Computed values

Compound  Symmetry  Theory  DMC atomization energy per atom [eV per atom]  experiment
AlSi5B23  P1, triclinic  diffusion Monte Carlo on cohesion (with LDA's fixed nodes)  5.73  -
orthorhombic SiS2  -  diffusion Monte Carlo on cohesion (with LDA's fixed nodes)  4.27  cohesive energy 4.21 eV per atom (heats of formation)
LiAlB4C4  P21/c, monoclinic  diffusion Monte Carlo on cohesion (with LDA's fixed nodes)  6.13  -
K2[B(OH)3](C4H2O4)  P212121  diffusion Monte Carlo on cohesion (with LDA's fixed nodes)  4.91  -
AlAsO4  P3121  diffusion Monte Carlo on cohesion (with LDA's fixed nodes)  5.21  -
SbO(PO4)  C2/c, monoclinic  diffusion Monte Carlo on cohesion (with LDA's fixed nodes)  4.82  -
LiZnScN2  P3m1, trigonal  diffusion Monte Carlo on cohesion (with LDA's fixed nodes)  4.24  -
MgSc2S4 thiospinel  -  diffusion Monte Carlo on cohesion (with LDA's fixed nodes)  5.01  -
ordered AlAs0.5P0.5  I-42d, tetragonal  diffusion Monte Carlo on cohesion (with LDA's fixed nodes)  4.05  -
Ca2TeBr2  P-3m1, trigonal  diffusion Monte Carlo on cohesion (with LDA's fixed nodes)  4.00  -
Cs3(CN)2Cl  P-3m1, trigonal  diffusion Monte Carlo on cohesion (with LDA's fixed nodes)  4.43  -
Be5CN2  R-3m  diffusion Monte Carlo on cohesion (with LDA's fixed nodes)  4.99  -
Rb2KZrSeClF4  I4mm, tetragonal  diffusion Monte Carlo on cohesion (with LDA's fixed nodes)  4.50  -
K2BaMgI6  Cmc21, orthorhombic  diffusion Monte Carlo on cohesion (with LDA's fixed nodes)  3.02  -
wurtzite MgSe  -  diffusion Monte Carlo on cohesion (with LDA's fixed nodes)  3.58  MgSe (phase not stated): cohesive energy 662 kJ/mol (heats of formation)
CaBe4CN2  R-3m, rhombohedral  diffusion Monte Carlo on cohesion (with LDA's fixed nodes)  4.90  -
CaCl2F8  I422, tetragonal  diffusion Monte Carlo on cohesion (with LDA's fixed nodes)  2.41  -
Sc2S3  Fddd  diffusion Monte Carlo on cohesion (with LDA's fixed nodes)  5.38  cohesive energy 5.71 eV per atom (heats of formation)
LiSiB6  Cmce  diffusion Monte Carlo on cohesion (with LDA's fixed nodes)  5.51  -
NaSc3Sb2O8  P-3m1, trigonal  diffusion Monte Carlo on cohesion (with LDA's fixed nodes)  5.36  -
K6Be4O(CO3)6  R-3, rhombohedral  diffusion Monte Carlo on cohesion (with LDA's fixed nodes)  5.41  -
NaSi2N3  Cmc21, orthorhombic  diffusion Monte Carlo on cohesion (with LDA's fixed nodes)  5.39  -
rock-salt CsF  Fm-3m, cubic  diffusion Monte Carlo on cohesion (with LDA's fixed nodes)  3.67  cohesive energy 3.567 eV per atom
LiI  Fm-3m  diffusion Monte Carlo on cohesion (with LDA's fixed nodes)  2.92  cohesive energy 536.62 kJ/mol (298.15 K, atomisation enthalpy at 298 K)
CaSiN2  I-42d, tetragonal  diffusion Monte Carlo on cohesion (with LDA's fixed nodes)  5.48  -
ordered MgSe0.75S0.25  R3m, rhombohedral  diffusion Monte Carlo on cohesion (with LDA's fixed nodes)  3.66  -
LiScSi  F-43m, cubic  diffusion Monte Carlo on cohesion (with LDA's fixed nodes)  3.66  -
Li2CaC4  Pnma  diffusion Monte Carlo on cohesion (with LDA's fixed nodes)  5.13  -
MgBe8P6  P2/c, monoclinic  diffusion Monte Carlo on cohesion (with LDA's fixed nodes)  3.60  -
LiPN2  I-42d  diffusion Monte Carlo on cohesion (with LDA's fixed nodes)  4.58  -
SrI2  Pbca, orthorhombic  diffusion Monte Carlo on cohesion (with LDA's fixed nodes)  3.48  cohesive energy 234.3 kcal/mol (298 K)
Cs3SI  P4/nmm, tetragonal  diffusion Monte Carlo on cohesion (with LDA's fixed nodes)  2.76  -